Simulation summary

With DFT-PBE, we obtain for ZrVSi2 (R-3m) an E_f of -0.36 eV atom⁻¹.
Calculations on Ir2Ni6GeSi7 (Pm) with DFT (r2SCAN) yield an E_f of -0.51 eV atom⁻¹.